Calculated properties

PBEsol0 predicts that AlGeP (P3m1) has a calculated band gap Eg of 1.87 eV.
HLE17 gives Pb3SrSe4 (Cmmm) (remark: doubtful) a directionally averaged hole effective mass (harmonic mean) of 0.220 m₀.
LDA predicts that Ge3Si2C (I-4m2) (at 10 GPa) has an average DOS within approximately ±0.2 eV of the Fermi level of 0.052 states/eV per atom.
PBEsol predicts that CsScS2 (R-3m) has a V/N of 25.0 Å³/atom.
vdW-DF2 gives Mg2BaAs2 (I4/mmm) a V/N of 27.7 Å³/atom.
r2SCAN gives Al2Cu4TiHf (P-6m2) an enthalpy of formation of -0.32 eV per atom.
r2SCAN gives Sc2SbSe (R3m) a bulk resistivity at room temperature of 78.3 μΩ cm.
HSE06 predicts that Cd2Mg2S3Se (P3m1) has a calculated Eg (direct) of 2.354 eV.
SevenNet-l3i5 (machine-learned potential) predicts that SnZrBa2O6 (Fm-3m) has a frequency of the highest optical mode at Γ in the computed cell of 759.2 1/cm.
r2SCAN gives Al2PSb (R3m) (at 1 GPa) a calculated Eg (direct) of 0.932 eV.
HISS+SOC gives Ga4NP2As (Pmm2) (on the lattice of Ga4NP2Sb) a calculated Eg (direct) of 1.153 eV.
BLYP predicts that In4CuSb4S (R3m) has an average DOS within approximately ±0.2 eV of the Fermi level of 0.510 states/eV per atom.
RPA@PBEsol predicts that full-Heusler Rh2MnSi (remark: doubtful: it includes the strain energy of another functional's geometry) has an enthalpy of formation of -0.65 eV per atom.
r2SCAN predicts that IrSr2H5 (I4mm) (+3.6% uniaxial strain along [001], other dimensions held) has a strain energy per atom of 5.213 meV/atom and an applied uniaxial stress (σ > 0 for tension) of 3.280 GPa.
PBEsol gives Ag2Al (I4/mmm) an average DOS within approximately ±0.2 eV of the Fermi level of 0.221 states/eV per atom and an average vF of 11.80 10⁵ m/s.
HSE06 predicts that AgCuBeGeSe4 (I-4) has a directionally averaged hole effective mass (harmonic mean) of 0.275 m₀ and a ΔH_mix relative to BeCu2GeSe4 (I-42m) and BeAg2GeSe4 (I-42m) of 13.95 meV/atom.
r2SCAN predicts that H2Sn2SOI2 (Cm) has a directionally averaged hole effective mass (harmonic mean) of 0.969 m₀.
RPA@r²SCAN gives V7Ge (Pm-3) (remark: doubtful: it includes the strain energy of another functional's geometry) an enthalpy of formation of -0.18 eV per atom.
mBJ predicts that Al2GaPAs2 (P3m1) (at 2 GPa) has a calculated band gap Eg of 1.95 eV.
r2SCAN predicts that ordered InSb0.5P0.5 (P-4m2) has a frequency of the highest optical mode at Γ in the computed cell of 286.3 1/cm and a ΔH_mix relative to InP (F-43m) and InSb (F-43m) of 54.20 meV/atom.
PBEsol gives IrAgRb2Cl6 (I4/m) (remark: doubtful) a static dielectric constant κ of 9.0.
LDA predicts that Al2Ru (Fddd) (at 3 GPa) (remark: doubtful: the gap is so narrow that the bands may be crossed or inverted) has a calculated Eg (direct) of 1.286 eV.
PBEsol predicts that ordered Ga0.2Al0.8P (Imm2) has an enthalpy of formation of -0.54 eV per atom.
r2SCAN predicts that SnAlAg (F-43m) has a lowest optical phonon frequency at Γ (imaginary shown as negative) of 144.4 1/cm and an electronic mean free path at T = 300 K of 7.508 nm.